Simulation summary

With HSEsol, we obtain for Al2BiLaO6 (#132) a theoretical band gap of 3.94 eV.

Calculations on Ge2SbGaTe5 (#156) (+1.5% (0001) biaxial strain) with PBEsol (remark: doubtful) yield a density of states N(E) averaged over approximately EF ± 0.2 eV of 0.248 states/eV per atom.

With PBEsol, we obtain for RuCuBaYO5 (#99) an average volume per atom of 12.6 A^3/atom.

Calculations on BiBr (C2/m) with LDA (remark: doubtful: the gap is so narrow that the bands may be inverted) yield a hole conductivity effective mass (directional harmonic mean) of 0.310 m_e.

With rev-vdW-DF2, we obtain for realgar (arsenic monosulfide) (#14) a theoretical direct band gap of 1.562 eV.

With PET-MAD-S 1.6 (machine-learned potential), we obtain for VTaP2 (#25) a lowest q = 0 optical phonon frequency ν_opt (minus sign if imaginary) of 137.1 cm-1.

Calculations on aluminum nitride (AlN) (under an applied pressure of 6 GPa) with LDA yield a hole conductivity effective mass (directional harmonic mean) of 0.680 m_e.

Calculations on Sr2La2V4O11 (P1) with r2SCAN yield a magnetization M of 0.00 μ_B/atom.

With PBE, we obtain for cubic CaTiO3 (Pm-3m) (at 3 GPa) a lowest q = 0 optical phonon frequency ν_opt (minus sign if imaginary) of -134.9 cm-1.

Calculations on V11FeB8 (P2/m) with PBE yield an average volume per atom of 9.8 A^3/atom.

With MACE-MPA-0 (machine-learned potential), we obtain for AlZnPd (#216) a longitudinal wave velocity of the polycrystalline aggregate of 4.060 km s⁻¹, a vt (polycrystal) of 1.348 km s⁻¹ and a Debye temperature from elastic constants of 175.7 K.

With RPBE, we obtain for ZrSi5N8 (#82) a theoretical direct band gap of 3.486 eV.

With PBEsol, we obtain for shandite-type Pb2Pd3S2 a heat of formation of -0.44 eV per atom.

With GLLB-SC, we obtain for hexagonal GeSb4Te7 (P-3m1) a theoretical direct band gap of 0.303 eV.

With PBE, we obtain for ordered Sn0.5Ge0.5O2 (#31) (remark: doubtful: the differences between the cells may be largely numerical noise or rounding) a hole conductivity effective mass (directional harmonic mean) of 1.523 m_e.

Calculations on Ag3CuCo2Sn2 (Amm2) with PBEsol yield a density of states N(E) averaged over approximately EF ± 0.2 eV of 0.774 states/eV per atom, an electron spin polarization in an energy window around EF of -48.55 % and a largest local spin magnetic moment μ_spin of 1.219 μB.